Formula  Space group  Functional  DOS at the Fermi level [per eV per atom]
CoZr2  C2/m  DFT-r2SCAN  0.81
La4GeBiS2  P2/m  r²SCAN+rVV10  0.31
Ga5ScLa4  P4/mmm  DFT-r2SCAN  0.45
YNi6Pt6  Immm  DFT-r2SCAN  0.75
Rh2Zr  Pnma  DFT-r2SCAN  0.53
Ag2CoLa6  P21/c  DFT-r2SCAN  0.94
OsPuB4  Pbam  DFT-r2SCAN  0.30
Ga2Cu2ZrY  P-6m2  DFT-r2SCAN  0.38
AlY2La  P4/mmm  DFT-r2SCAN  0.64
Zn9Ag2Ba3  Immm  DFT-r2SCAN  0.57
VAg2F8  C2/m  r²SCAN+rVV10  0.12
MnCuCaSe3  P21/m  DFT-r2SCAN  0.50
AuMgSr  Pnma  DFT-r2SCAN  0.57
ZnAuPt2Sc4  R-3m  DFT-r2SCAN  0.57
Ce2Pt7Si4  Pnma  DFT-r2SCAN  0.55
AcPd4Cd  F-43m  DFT-r2SCAN  0.47